Simulation summary

formula	space group	case	theory	remark	result	lab value
gas-phase reaction Cu(hfac)2 + NH3 → Cu(NH2)(hfac) + Hhfac	-	hfac: hexafluoroacetylacetonato	PBE0-D3(BJ)	not checked against measurements	ΔH(298 K) of reaction 107.0 kJ mol⁻¹; reaction entropy at 298 K and 1 bar 60 J/(mol K)	-
Cu	Fm-3m	free-standing 3.1 nm thick (111) film, 15 atomic layers, with 9 H atoms/nm² adsorbed in an ordered layer on the top face	RPBE on rescaled r²SCAN geometries	this method missed its lab check on elements' work functions	mean work function φ (upper and lower surfaces) 4.62 eV	-
LaF3 (0001)	-	reaction La* + DME(g) → La(DME)* (DME = 1,2-dimethoxyethane) at a top La atom (originally bonded to 9 F), 1.33 nm² cell	rev-vdW-DF2//r²SCAN+rVV10	not checked against measurements	ΔE_rxn for the ligand-uptake step -1.02 eV	-
zirconium disilicide (ZrSi2)	Cmcm, No. 63	(021) facet, outer planes as cut: Si/Si/Si/Si at depths of 0.0/0.4/1.3/1.6 Å, axes: 3.7 × 14.8 × 3.7 Å	optB88-vdW//rev-vdW-DF2	not checked against measurements; the surface reconstructs far from this termination	work function Φ 4.94 eV	ZrSi2 (Cmcm): work function = 3.95 eV
Ca + Cu system (two neutral atoms in free space)	-	lowest electronic state found, relative to the separate atoms	scalar-relativistic MP2	not checked against measurements	interaction potential at an internuclear distance of 1.2 Å 29.32 eV; interaction potential at an internuclear distance of 1.3 Å 18.53 eV; interaction potential at an internuclear distance of 1.4 Å 11.85 eV; interaction potential at an internuclear distance of 1.5 Å 7.615 eV; interaction potential at an internuclear distance of 1.6 Å 4.912 eV; interaction potential at an internuclear distance of 1.8 Å 1.845 eV	-
adsorbed CH3NHCH on Co(0001)	-	-	RPBE//rev-vdW-DF2	the same calculation in rev-vdW-DF2 missed its lab check	formation energy (gas-phase references: CH4, NH3, H2) 3.07 eV	-
non-crystalline Si3N4 with areal densities of 4.3 F and 4.3 NH per square nanometre	-	HfCl4 adsorbed, 1.16 nm² cell	rev-vdW-DF2//r²SCAN+rVV10	not checked against measurements; one patch of a glass that a learned potential made; the slab has a lower form	adsorption energy for molecular (undissociated) adsorption, negative if favorable -0.80 eV	-
Ruddlesden-Popper-type Sr3Zr2O7	-	(001) film at +2% biaxial strain, space group Cmc21	HSE06 on r²SCAN+rVV10 geometries	not checked against measurements	calculated E_gap 5.12 eV	-